DFT results

At the SevenNet-0 (machine-learned potential) level, NiMn2Se4 (Fd-3m) (-1.5% uniaxial strain along [001]) shows a strain energy per atom of 0.820 meV atom⁻¹ and a uniaxial stress (+ tensile, − compressive) of -0.956 GPa. At the PET-MAD-S 1.6 (machine-learned potential) level, HfTa2Nb4N7 (Cm, No. 8) ((001)-plane biaxial strain: -0.5%) shows a strain energy per atom of 0.807 meV atom⁻¹ and an avg. in-plane stress (+ = tension) of -2.352 GPa.